- diamond-cubic Ge, defect pair of substitutional gallium and the oxygen interstitial (Ga_Ge–O_i), at the experimental lattice parameters, q = -1, point group C1, nearly Cs: HSE mean distance from O to 2 Ge neighbours (for the defect's O, 64-site cell, one k-point) 1.772 Å